DFT results

PBE run on Cd2ZnHgS2Se2 (R3m), 2 + 2 superlattice finished: volume = 26.6 Å³/atom
PBEsol run on Zr₂SiGeO₈ (I-4) finished: electron effective mass m* = 1.59 m0
PBE+D3(BJ) run on Bi₂SSe₂, two-dimensional structure finished: conduction band minimum below the vacuum level = 4.97 eV
MACE-MPA-0 (machine-learned potential) run on CsNaAu₂ (P4/mmm) finished: volume = 31.9 Å³/atom